1. CsSmCdSe3 (Cmcm): r²SCAN+rVV10 and r²SCAN Frohlich coupling strength for holes 2.48, hole polaron binding energy 51 meV, polaronic hole mass 1.3 m₀, effective longitudinal optical phonon frequency 20 meV
2. Hf(AsO4)F (C2/m): DFT-r2SCAN Frohlich coupling strength for holes 8.59, effective longitudinal optical phonon frequency 64 meV
3. Sc2S3 (discandium trisulfide) (Fddd): DFT-r2SCAN Frohlich coupling strength for holes 1.29, hole polaron binding energy 61 meV, polaronic hole mass 0.97 m₀, effective longitudinal optical phonon frequency 46 meV
4. La2O2Se (lanthanum oxyselenide) (P-3m1): DFT-r2SCAN Frohlich coupling strength for holes 2.52, hole polaron binding energy 127 meV, polaronic hole mass 2.1 m₀, effective longitudinal optical phonon frequency 49 meV